compound & symmetry & case & functional & remark & result \\
\hline
tungsten rhenium sulfide (WReS4) & P-6m2 & - & PBE & - & density of states within about 0.2 eV of the Fermi level 0.508 states/eV per atom; spin polarisation near the Fermi level 21.18 %; largest spin moment on one atom 0.444 μB \\
titanium tin sulfide (TiSnS4) & P-4m2 & - & PBE & doubtful & density of states within about 0.2 eV of the Fermi level 0.070 states/eV per atom \\
Ge4SnC3 & P3m1 & - & r²SCAN & - & density of states within about 0.2 eV of the Fermi level 0.211 states/eV per atom \\
Cu2NF & P-4m2 & -2.4% biaxial strain in the (001) plane, other dimensions held & PBE & - & density of states within about 0.2 eV of the Fermi level 0.322 states/eV per atom; mean Fermi velocity 3.503 10⁵ m/s; mean in-plane stress, positive in tension -5.189 GPa \\
Ta-W-Mo compound TaWMo2 & P2/m & -2% biaxial strain in the (001) plane & RPBE & - & density of states within about 0.2 eV of the Fermi level 0.430 states/eV per atom; mean Fermi velocity 7.241 10⁵ m/s; energy relative to the unstrained cell 17.12 meV/atom; mean in-plane stress, positive in tension -8.297 GPa \\
W-Ti compound W4Ti & R-3m & - & PBEsol & - & density of states within about 0.2 eV of the Fermi level 0.443 states/eV per atom; Drude plasma energy (mean over directions) 5.613 eV; Drude plasma energy (in the basal plane) 5.912 eV; Drude plasma energy (along c) 4.962 eV; resistivity times mean free path, ρλ (mean over directions) 11.36 10⁻¹⁶ Ω m²; resistivity times mean free path, ρλ (in the basal plane) 10.32 10⁻¹⁶ Ω m² \\
ordered Ta0.5Nb0.5O2 & Cmmm & at 6 GPa & PBEsol & - & density of states within about 0.2 eV of the Fermi level 0.461 states/eV per atom \\
PtNi3Si4 & Pm & -0.5% biaxial strain in the (001) plane & PBEsol & - & density of states within about 0.2 eV of the Fermi level 0.294 states/eV per atom; energy relative to the unstrained cell 0.596 meV/atom; mean in-plane stress, positive in tension -1.537 GPa \\
Ta3Nb3C4 & P3m1 & - & r²SCAN & - & density of states within about 0.2 eV of the Fermi level 0.564 states/eV per atom \\
FeCoB2 & I-4m2 & - & PBE & - & density of states within about 0.2 eV of the Fermi level 0.519 states/eV per atom; spin polarisation near the Fermi level -46.95 %; largest spin moment on one atom 1.622 μB \\
iron palladium boride (FePdB) & Ima2 & - & PBEsol & - & density of states within about 0.2 eV of the Fermi level 0.674 states/eV per atom; spin polarisation near the Fermi level -43.06 %; largest spin moment on one atom 2.282 μB \\
manganese lead fluoride (MnPbF6) & P4/mmm & on the lattice of HgPbF6 & PBE+D3(BJ) & - & density of states within about 0.2 eV of the Fermi level 0.166 states/eV per atom; spin polarisation near the Fermi level 29.64 %; largest spin moment on one atom 3.460 μB \\